Computed values

formula & symmetry & system & functional & surface energy [J/m2] \\
\hline
Ba6SnSbN2 & P-6m2 & (11-20) surface & r²SCAN & 0.52 \\